[vdW-DF2] Al2Si [P4/nmm]: formation energy = 0.24 eV atom⁻¹